First-principles data

| crystal | space group | case | measured | theory | remark | result |
|---|---|---|---|---|---|---|
| SnSiGe2 | Amm2, #38 | neutral vacant Sn site (next to 4 Ge), 32-atom cell, chemical potentials of the pure elements | - | PET-MAD-S 1.6 (machine-learned potential) | doubtful: the cell, or its vacuum, may be too small for this result | formation energy E_f 2.62 eV |
| Au2BaSi | I4_1/amd, #141 | (110) facet, 3.8 Å thick | - | LAK | - | electron affinity 3.26 eV |
| ilmenite-type zinc metatitanate | - | (10-11) facet, 16.7 Å thick | bulk ZnTiO3 (R-3): band gap 3.1 eV | r²SCAN+D3(BJ)-ATM | - | calculated smallest direct gap 3.298 eV |
| WMo3 | P2/m | Ta substituting for W, 1 in 8 | - | DFT-r2SCAN | - | lattice parameter a 2.739 Å; length of lattice vector b 4.464 Å; unit-cell parameter c 5.235 Å; average bond length at the dopant site (8 nearest neighbors) 2.755 Å; relative change in mean atomic volume 0.349 % |